DFT results

orthorhombic Mn13Fe3 (No. 38), (100)-plane biaxial strain: -2.4% | GGA-PBEsol (remark: doubtful) | d_max from Mn to its first coordination shell 2.543 Å | (100) out-of-plane strain 2.660 %
cubic Pu4BiN3 (No. 221) | GGA-PBEsol | volume per atom 20 Å³/atom
trigonal Ga3AlSe3S (No. 156), (0001)-plane biaxial strain: -0.75% | HSE06+D3 | theoretical smallest direct gap 2.461 eV | strain energy per atom 1.263 meV/atom | ⟨σ∥⟩ (tension positive) -0.996 GPa
rhombohedral Cs3K2AuSb2 (No. 166) | PET-OMat-S (machine-learned potential) (remark: without LO-TO splitting) | highest-frequency Γ mode without LO–TO splitting 148 cm⁻¹